We ran transition-state theory on ωB97M-V//r2SCAN+rVV10 on tetrakis(tert-butoxo)hafnium adsorbed on a full inhibitor layer of acetic acid (bound by AcOH + OH* → C2H3O2* + H2O; 3.4 per nm²), less one molecule per cell, on amorphous SiO<sub>2</sub> surface with an OH density of 4.1 nm⁻² (1.45 nm² periodic slab model) (remark: not checked against measurements; one patch of a glass that a learned potential made; the slab has a lower form; with estimated vibrations) and found that its Arrhenius activation energy for molecular desorption (250 °C) is 1.19 eV, its decadic logarithm of the molecular desorption rate constant in s⁻¹ at 150 °C is 9.0 and its decadic logarithm of the molecular desorption rate constant in s⁻¹ at 250 °C is 11.8.

We ran transition-state theory on HSE06-D3(BJ)//r2SCAN+rVV10 on bis(ethylbenzene)molybdenum adsorbed on a full inhibitor layer of ethanol (bound by EtOH + OH* → C2H5O* + H2O; 5.4 per nm²) on amorphous Al<sub>2</sub>O<sub>3</sub> surface with an OH density of 7.2 nm⁻² (1.11 nm² periodic slab model) (remark: not checked against measurements; crowded by its periodic images; one patch of a glass that a learned potential made; the slab has a lower form; with estimated vibrations) and found that its Arrhenius activation energy for molecular desorption (250 °C) is 0.67 eV, its decadic logarithm of the molecular desorption rate constant in s⁻¹ at 150 °C is 10.5, its decadic logarithm of the molecular desorption rate constant in s⁻¹ at 250 °C is 12.0 and its decadic logarithm of the molecular desorption rate constant in s⁻¹ at 350 °C is 13.0.

When (cyclopentadienyl)tris(dimethylamido)hafnium adsorbed on a full inhibitor layer of methanethiol (bound by MeSH → CH3S* + ½ H2; 8.1 per nm²) on clean tungsten (110) surface (1.48 nm² periodic slab model) is calculated with transition-state theory on optB88-vdW//r2SCAN+rVV10 (remark: not checked against measurements; with estimated vibrations), the Arrhenius activation energy for molecular desorption (250 °C) is 0.79 eV, the decadic logarithm of the molecular desorption rate constant in s⁻¹ at 150 °C is 9.7, the decadic logarithm of the molecular desorption rate constant in s⁻¹ at 250 °C is 11.5 and the decadic logarithm of the molecular desorption rate constant in s⁻¹ at 350 °C is 12.7.

We ran transition-state theory on HSE06-D3(BJ)//r2SCAN+rVV10 on 2,2,6,6-tetramethyl-3,5-heptanedione (enol) adsorbed on amorphous Si3N4 with 4.3 NH2 and 4.3 NH per nm² (2.33 nm² cell) (remark: not checked against measurements; one patch of a glass that a learned potential made; the slab has a lower form) and found that its Arrhenius activation energy for molecular desorption (250 °C) is 0.76 eV, its decadic logarithm of the molecular desorption rate constant in s⁻¹ at 150 °C is 8.9, its decadic logarithm of the molecular desorption rate constant in s⁻¹ at 250 °C is 10.7, its decadic logarithm of the molecular desorption rate constant in s⁻¹ at 350 °C is 11.8 and its decadic logarithm of the molecular desorption rate constant in s⁻¹ at 450 °C is 12.6.

We ran transition-state theory on optB88-vdW//r2SCAN+rVV10 on tricarbonyl(trimethylenemethane)ruthenium adsorbed on a full inhibitor layer of acetic acid (bound by AcOH + OH* → C2H3O2* + H2O; 5.6 per nm²), less one molecule per cell, on Cu2O(100) with 5.6 bridging OH per nm² (a model of copper's native oxide) (1.43 nm² cell) (remark: not checked against measurements; with estimated vibrations) and found that its Arrhenius activation energy for molecular desorption (250 °C) is 0.75 eV, its decadic logarithm of the molecular desorption rate constant in s⁻¹ at 150 °C is 8.6, its decadic logarithm of the molecular desorption rate constant in s⁻¹ at 250 °C is 10.3 and its decadic logarithm of the molecular desorption rate constant in s⁻¹ at 350 °C is 11.5.

We ran transition-state theory on optB88-vdW//r2SCAN+rVV10 on RuO4 adsorbed on a full inhibitor layer of ethanol (bound by EtOH → C2H5O* + ½ H2; 4.7 per nm²) on clean copper (111) surface (1.48 nm² periodic slab model) (remark: not checked against measurements; the inhibitors move aside, over an unknown barrier; with estimated vibrations) and found that its Arrhenius activation energy for molecular desorption (250 °C) is 2.50 eV, its decadic logarithm of the molecular desorption rate constant in s⁻¹ at 150 °C is -12.8, its decadic logarithm of the molecular desorption rate constant in s⁻¹ at 250 °C is -7.1 and its decadic logarithm of the molecular desorption rate constant in s⁻¹ at 350 °C is -3.2.

When MoO2Cl2 adsorbed on a full inhibitor layer of ethanol (bound by EtOH + OH* → C2H5O* + H2O; 3.4 per nm²), less one molecule per cell, on a-WO<sub>3</sub> with 4.1 OH/nm² (W native oxide model) (1.46 nm² periodic slab model) is calculated with transition-state theory on optB88-vdW//r2SCAN+rVV10 (remark: not checked against measurements; one patch of a glass that a learned potential made; with estimated vibrations), the Arrhenius activation energy for molecular desorption (400 °C) is 0.73 eV, the decadic logarithm of the molecular desorption rate constant in s⁻¹ at 250 °C is 10.8 and the decadic logarithm of the molecular desorption rate constant in s⁻¹ at 400 °C is 12.4.

We ran transition-state theory on r2SCAN+rVV10 on Mo(C6H6)2 adsorbed on a full inhibitor layer of bis(dimethylamino)dimethylsilane (bound by SiMe2(NMe2)2 → SiC6H17N2* + ½ H2; 2.0 per nm²) on clean molybdenum (110) surface (1.54 nm² periodic slab model) (remark: not checked against measurements; a structure isn't fully relaxed; with estimated vibrations) and found that its Arrhenius activation energy for molecular desorption (250 °C) is 0.58 eV, its log10 of the attempt frequency for molecular desorption in s⁻¹ at 250 °C is 16.4, its decadic logarithm of the molecular desorption rate constant in s⁻¹ at 150 °C is 9.5, its decadic logarithm of the molecular desorption rate constant in s⁻¹ at 250 °C is 10.9 and its decadic logarithm of the molecular desorption rate constant in s⁻¹ at 350 °C is 11.7.

When bis(ethylcyclopentadienyl)ruthenium adsorbed on a full inhibitor layer of butylphosphonic acid (bound by BuPO3H2 + OH* → PC4H10O3* + H2O; 3.3 per nm²), less one molecule per cell, on amorphous HfO<sub>2</sub> surface with an OH density of 6.7 nm⁻² (1.19 nm² periodic slab model) is calculated with transition-state theory on rev-vdW-DF2//r2SCAN+rVV10 (remark: not checked against measurements; one patch of a glass that a learned potential made; with estimated vibrations), the Arrhenius activation energy for molecular desorption (250 °C) is 1.16 eV, the decadic logarithm of the molecular desorption rate constant in s⁻¹ at 150 °C is 4.4, the decadic logarithm of the molecular desorption rate constant in s⁻¹ at 250 °C is 7.0 and the decadic logarithm of the molecular desorption rate constant in s⁻¹ at 350 °C is 8.8.

We ran transition-state theory on optB88-vdW//r2SCAN+rVV10 on MoO2Cl2 adsorbed on a full inhibitor layer of bis(dimethylamino)dimethylsilane (bound by SiMe2(NMe2)2 + H* → SiC4H12N* + C2H7N; 2.0 per nm²), less one molecule per cell, on amorphous TiO<sub>2</sub> surface with an OH density of 4.1 nm⁻² (1.46 nm² periodic slab model) (remark: not checked against measurements; one patch of a glass that a learned potential made; with estimated vibrations) and found that its Arrhenius activation energy for molecular desorption (400 °C) is 1.02 eV, its decadic logarithm of the molecular desorption rate constant in s⁻¹ at 250 °C is 7.5, its decadic logarithm of the molecular desorption rate constant in s⁻¹ at 400 °C is 9.7 and its decadic logarithm of the molecular desorption rate constant in s⁻¹ at 550 °C is 11.1.

We ran transition-state theory on r2SCAN+rVV10 on dicarbonyl(methylcyclopentadienyl)(nitrosyl)molybdenum adsorbed on hydroxylated monoclinic ZrO2(-111), with 4.5 bridging OH per nm² (1.33 nm² cell) (remark: not checked against measurements) and found that its Arrhenius activation energy for molecular desorption (250 °C) is 0.97 eV, its log10 of the attempt frequency for molecular desorption in s⁻¹ at 250 °C is 18.9, its decadic logarithm of the molecular desorption rate constant in s⁻¹ at 150 °C is 7.3, its decadic logarithm of the molecular desorption rate constant in s⁻¹ at 250 °C is 9.6, its decadic logarithm of the molecular desorption rate constant in s⁻¹ at 350 °C is 11.1 and its decadic logarithm of the molecular desorption rate constant in s⁻¹ at 450 °C is 12.1.

We ran transition-state theory on rev-vdW-DF2//r2SCAN+rVV10 on tetrakis(dimethylamido)hafnium adsorbed on a full inhibitor layer of benzenethiol (bound by PhSH → C6H5* + S* + ½ H2; 1.9 per nm²), less one molecule per cell, on bare Ru(0001) (1.57 nm² cell) (remark: not checked against measurements; with estimated vibrations) and found that its Arrhenius activation energy for molecular desorption (250 °C) is 1.41 eV, its decadic logarithm of the molecular desorption rate constant in s⁻¹ at 150 °C is 6.7, its decadic logarithm of the molecular desorption rate constant in s⁻¹ at 250 °C is 10.0 and its decadic logarithm of the molecular desorption rate constant in s⁻¹ at 350 °C is 12.1.

We ran transition-state theory on r2SCAN+rVV10 on MoCl5 adsorbed on a full inhibitor layer of benzenethiol (bound by PhSH → C6H5S* + ½ H2; 2.8 per nm²), less one molecule per cell, on clean (100) surface of TiN (1.78 nm² periodic slab model) (remark: not checked against measurements; the inhibitors move aside, over an unknown barrier; with estimated vibrations) and found that its Arrhenius activation energy for molecular desorption (400 °C) is 5.34 eV, its log10 of the attempt frequency for molecular desorption in s⁻¹ at 400 °C is 19.3, its decadic logarithm of the molecular desorption rate constant in s⁻¹ at 250 °C is -32.2, its decadic logarithm of the molecular desorption rate constant in s⁻¹ at 400 °C is -20.7 and its decadic logarithm of the molecular desorption rate constant in s⁻¹ at 550 °C is -13.4.

When MoO2Cl2 adsorbed on a full inhibitor layer of (dimethylamino)trimethylsilane (bound by SiMe3(NMe2) + H* → SiC3H9* + C2H7N; 3.9 per nm²), less one molecule per cell, on amorphous Ta<sub>2</sub>O<sub>5</sub> surface with an OH density of 4.7 nm⁻² (1.27 nm² periodic slab model) is calculated with transition-state theory on HSE06-D3(BJ)//r2SCAN+rVV10 (remark: not checked against measurements; one patch of a glass that a learned potential made; the slab has a lower form; with estimated vibrations), the Arrhenius activation energy for molecular desorption (400 °C) is 0.89 eV, the decadic logarithm of the molecular desorption rate constant in s⁻¹ at 250 °C is 8.9, the decadic logarithm of the molecular desorption rate constant in s⁻¹ at 400 °C is 10.8 and the decadic logarithm of the molecular desorption rate constant in s⁻¹ at 550 °C is 12.0.

We ran transition-state theory on ωB97M-V//r2SCAN+rVV10 on SiH4 adsorbed on dimerized (100) face of Si<sub>0.5</sub>Ge<sub>0.5</sub> (2×1 reconstruction, every dimer atom singly H-terminated) (1.22 nm² periodic slab model) (remark: not checked against measurements; one random arrangement of the alloy) and found that its Arrhenius activation energy for molecular desorption (250 °C) is 0.17 eV, its decadic logarithm of the molecular desorption rate constant in s⁻¹ at 150 °C is 11.7, its decadic logarithm of the molecular desorption rate constant in s⁻¹ at 250 °C is 12.1, its decadic logarithm of the molecular desorption rate constant in s⁻¹ at 350 °C is 12.4 and its decadic logarithm of the molecular desorption rate constant in s⁻¹ at 450 °C is 12.5.